Calculations on a Sb atom (in C6H18ClGaSbSi2; bonded to Ga and 2 Si) of the adsorbed product of the step O-GaCl2* + Sb(SiMe3)3 → O-GaCl(Sb(SiMe3)2)* + SiMe3Cl (earlier: GaCl3 monomer binds at O-H and loses Cl as HCl) on low-cristobalite SiO2 (101) facet terminated by single silanols at 4.9/nm² (coverage 0.61 per nm²) with r²SCAN+rVV10 (remark: the product may have lower forms) yield a length of the Sb–Ga bond of 2.56 angstrom, a shortest Sb–Si bond length of 2.59 angstrom, a maximum bond distance r_max(Sb–Si) of 2.61 angstrom and a vertical distance above the highest heavy atom of the adsorbate-free surface of 2.3 angstrom.